formula	symmetry	system	theory	remark	result
dissociative ionization of gaseous GaF(OH)₂ into Ga(OH)₂ + F⁺ + 2 e⁻ by electron impact	-	-	PBE0-D3(BJ)//ωB97X-D3(BJ)	not checked against measurements	thermodynamic threshold (T = 0 K) 22.60 eV
O2 on Se's site in free-standing monolayer PdSe2 (pentagonal)	-	-	HSE06	-	stable charge state at midgap Fermi level 0.00 e; only stable charge state 0.00 e
gas-phase reaction Al(CH3CH(CH2)CH3)2Cl → AlH(CH3CH(CH2)CH3)Cl + CH3C(CH2)CH3	-	-	optB88-vdW//PBE0-D3(BJ)	the same calculation in ωB97M-V missed its lab check	molar reaction enthalpy at 298 K 97.9 kJ mol⁻¹
wurtzite GaN with Zn on 8.33% of the cation sites and Ti on 8.33% of the cation sites	-	(0001) film at -2% biaxial strain, one quasi-random Ga40Zn4Ti4N48 cell, single domain	PBEsol	not checked against measurements	piezoelectric coefficient e33 0.57 C m⁻²; piezoelectric coefficient e31 -0.62 C m⁻²; piezoelectric coefficient e15 -0.34 C m⁻²; e31,f -0.78 C m⁻²
amorphous indium zinc oxide with an atomic In:Zn ratio of 1:2	-	hydroxyl's H at interstitial H (charge +1)	HSE06 on r2SCAN geometries	such values missed their lab check, which had only other elements; a learned potential made the glass; some sites aren't minima in HSE06; some sites include a lasting rearrangement of the glass	mean abs(C_Q) for ²H over 8 sites 0.218 MHz; unsigned quadrupolar coupling C_Q of the ²H nucleus, lowest value among 8 sites 0.133 MHz; ²H quadrupole coupling e²qQ/h (C_Q), largest magnitude among 8 sites 0.304 MHz; standard deviation (1σ) of the magnitude of the ²H quadrupolar coupling constant C_Q over 8 sites 0.062 MHz
Hf₀.₅Zr₀.₅O₂ (polar orthorhombic, No. 29) doped with Sc and Ta on 6.25% and 6.25% of the cation sites respectively	-	zero stress, single Hf₁₄Zr₁₄Sc₂Ta₂O₆₄ SQS, lowest-energy unconstrained switching path found, 32 f.u. reversed	r2SCAN+rVV10	-	V_TS per cation 32.95 Å3; calculated band gap E_g (at the transition state) 4.20 eV
monolayer SnSe₂ on monolayer ZrSe₂ in antiparallel AbC BaC stacking	-	stacking sequence read from the bottom up, capital letters denote anions, lattice-matched by strain	optB86b-vdW	not checked against measurements; sensitive to the choice of valence shells	total energy relative to the AbC AcB stacking 15.22 meV per unit cell; spacing of the atomic planes bounding the van der Waals gap 3.092 angstrom
Ni at the coincidence interface of Cu(111) with Ru(0001)	-	substituting on the most open Cu site, one solute atom per 0.72 nm², matched at 13:12 surface cells, rotated by 16.1°, Ru strained by -2.7% and -2.7%	r2SCAN	not checked against measurements; an idealized interface, with no sites tried inside the Ru	solute segregation energy, referenced to a substitutional site in bulk Cu (negative values favour segregation) -0.03 eV
dissociative electron attachment to gas-phase GaHI yielding I⁻ and GaH	-	-	B2GP-PLYP-D3(BJ)//ωB97X-D3(BJ)	not checked against measurements	thermodynamic threshold (T = 0 K) -1.13 eV
polar orthorhombic HfO₂ whose cation sites are 6.25% Y and 3.12% Si, with 1.56% of the O sites vacant to compensate	-	stress-free, one Hf₂₉Y₂SiO₆₃ SQS, homogeneous ferroelectric reversal along the tetragonal-mediated path	r2SCAN	not checked against measurements	ferroelectric switching barrier 56.9 meV per formula unit; energy of the switched state relative to the initial state, with the dopant sites unchanged 40.5 meV per formula unit; c-axis spontaneous polarization, half the polarization change on switching 43.8 μC/cm²
borophosphosilicate glass with a 3:2:14 molar ratio of boron to phosphorus to silicon (model composition Si₂₈B₆P₄O₇₅)	-	reaction B-O + H2O → B-OH + H-O of one molecule with one B-O bond, at one 1.36 Å bond picked for a low transition state, with the attacked B bonded to 3 O, and the leaving O to 1 B and 1 Si at an angle of 160° to the bond, at the transition state	r2SCAN+rVV10	the glass is a bond-switching model	partial-Hessian imaginary frequency (remaining host atoms fixed) 1100 cm⁻¹; internuclear distance r between the attacked boron and the leaving oxygen 1.70 angstrom; B–O distance (attacked atom to the molecule's O) 1.48 angstrom; distance between the O of the molecule and the transferred H 1.25 angstrom; distance between the leaving O and the transferred H 1.19 angstrom
amorphous SiO₂ with 4.1×10¹⁴ OH/cm²	-	reaction Ru(tmm)(CO)3 → Ru(tmm)(CO)2* + CO (Ru(tmm)(CO)3 = tricarbonyl(trimethylenemethane)ruthenium) at a full inhibitor layer of tris(dimethylamino)(methyl)silane (bound by SiMe(NMe2)3 + H* → SiC5H15N2* + C2H7N; 1.4 per nm²), less one molecule per cell,, 1.45 nm² periodic slab model	rev-vdW-DF2//r2SCAN+rVV10	not checked against measurements; one patch of a glass that a learned potential made; the slab has a lower form	reaction energy with the products still adsorbed, referenced to the separated reactants 0.97 eV; reaction energy from the separated reactants to the separated products 1.09 eV
Ti	P63/mmc	in tension along [0001], other stresses relaxed	RPBE	in r2SCAN the structure is unstable, or nearly so, even before it's strained; sensitive to the electronic smearing	Cauchy stress at 30% tensile strain 20.1 GPa; Cauchy stress at 32.5% tensile strain 20.9 GPa; Cauchy stress at 35% tensile strain 21.5 GPa; Cauchy stress at 37.5% tensile strain 21.9 GPa; Cauchy stress at 40% tensile strain 22.2 GPa; Cauchy stress at 42.5% tensile strain 22.3 GPa
single Ag adatom on Si(111), with one CH3 on each top Si atom	-	adsorption only, no surface reaction	r2SCAN+rVV10	this method missed its lab check	−E_ads, relative to the free atom (positive for stable adsorption) 0.25 eV
Al(NMe2)3 adsorbed on β-Si3N4(0001) with 6.0 NH2 and 6.0 NH per nm²	-	molecular adsorbate, areal density 0.67 nm⁻²	ωB97M-V//r2SCAN+rVV10	not checked against measurements; counts from the monomer, though the vapour can be largely dimers	E_ad (negative values indicate attraction to the surface) -1.42 eV
formation of [YF₂(H₂O)₆]⁺ from [YF(H₂O)₇]²⁺ and F⁻ in water with loss of H₂O	-	-	ωB97M-V/SMD//B3LYP-D4 with no outer waters	this method missed its lab check; the method's mean absolute error on like measurements is 8.1 log units	log K for binding at 25 °C 15.5; ΔG°_rxn(25 °C) -88.3 kJ mol⁻¹
undercoordinated C atom substituting for Si in the topmost layer and bonded only to three C near the boundary between SiO₂ and the polar faces of 4H-SiC (model 4)	-	0.9 Å into the 4H-SiC from interface 1, the Si face, (0001), of 4H-SiC against SiO2, total charge 0, reaction: C-H + HF → C-F + H2	r2SCAN + harmonic transition-state theory	one path at one site in one model; an end point may not be fully relaxed; more than one step, with one saddle converged; a lower spin state wasn't relaxed; only H's modes are counted; no tunnelling; not checked against measurements	forward H/D kinetic isotope effect at 125 °C 9.9; forward H/D kinetic isotope effect at 400 °C 3.4; kinetic isotope effect on the reverse rate constant, k_H/k_D, at 125 °C 2.4; kinetic isotope effect on the reverse rate constant, k_H/k_D, at 400 °C 1.9
amorphous In-Ga-Zn oxide (In:Ga:Zn = 2:1:3)	-	In atom (bonded to 5 O at 2.05 to 2.35 Å) (the higher in coupling of 2 such), defect-free, quenched sample 2	LAK on r2SCAN geometries	such values missed their lab check, which had only other elements; a learned potential made the glass	C_Q (e²qQ/h) of ¹¹⁵In 277 MHz
amorphous TiO2 with 4.1 OH per nm²	-	pyridine adsorbed, 1.46 nm² cell, gas at 10 Pa	transition-state theory on optB88-vdW//r2SCAN+rVV10	not checked against measurements; one patch of a glass that a learned potential made	log10 of the equilibrium fractional coverage by the intact molecule at 250 °C, ignoring reactions -0.6
bare tungsten(110)	-	reaction [C2H5S]* + Mo(CO)6 → [C2H5S]Mo(CO)5* + CO at a full inhibitor layer of ethanethiol (bound by EtSH → C2H5S* + ½ H2; 6.1 per nm²), at a gas pressure of 10 Pa, in a 1.48 nm² simulation cell	transition-state theory on r2SCAN+rVV10	not checked against measurements; from a constrained structure, not a true saddle; with estimated vibrations	log10 of the prefactor of the reaction from the adsorbed state in s⁻¹ at 250 °C 10.0; common logarithm of the forward reaction rate coefficient (per second, from the adsorbed state) at 250 °C -32.2
aqueous-phase [MoO₂(HPO₄)(OH)(H₂O)₂]−	-	distorted octahedral, singlet, ligand bound by 1 phosphoryl O, protonated at phosphoryl O; ligand, in any protonation state: phosphate	B3LYP-D4/C-PCM with no outer waters	-	bond length from Mo to the ligand's phosphoryl O 1.965 Å; Mo–oxo bond length 1.705 angstrom; r(Mo-OH) 1.920 angstrom; minimum Mo–O(H2O) bond distance 2.358 angstrom; greatest molybdenum–oxygen bond length to an aqua ligand 2.378 angstrom
bare RuAl(110)	-	surface Ru atom (bonded to H, 6 Al and 4 Ru; level with the adsorbate-free surface's top heavy atom; one of 2 alike) beside reacted AsH3 (split into AsH (on Al and Ru) and 2 × H (on Ru)), coverage 1.00 per nm²	PBEsol ΔSCF on r2SCAN+rVV10 geometries	its lab check passed, but had no case like this; other products may be lower	ΔBE(Ru 3d5/2) vs. the substrate peak -0.03 eV
Ti₂N	P4₂/mnm	fluorine diffusing interstitially, along the fastest direction [001], p(F₂) = 1 bar, assuming a dilute solution and no compound formation	r2SCAN + harmonic transition-state theory	not checked against measurements; beyond the dilute limit, so only a formal value	base-10 logarithm of the permeability in atoms per meter per second at 100 °C 53.9; base-10 logarithm of the permeability in atoms per meter per second at 400 °C 37.7; base-10 logarithm of the permeability in atoms per meter per second at 800 °C 30.3
a free-standing (110) film of 8 cation layers cut from cubic (fluorite, Fm-3m) CeO2	-	bare	r2SCAN+rVV10	not checked against measurements	ECN of cation layer 1 from each surface, averaged over the two sides 5.9; ECN of cation layer 2 from each surface, averaged over the two sides 7.9; ECN of cation layer 3 from each surface, averaged over the two sides 8.0; ECN of cation layer 4 from each surface, averaged over the two sides 8.0